| Crystal | Space group | Method | Enthalpy of formation [eV/atom] |
|---|---|---|---|
| Cs₂SnI₂Cl₂ | Fmm2 | r2SCAN+rVV10 | -1.60 |
| BaHo₂NiO₅ | P4/mbm | r²SCAN | -3.11 |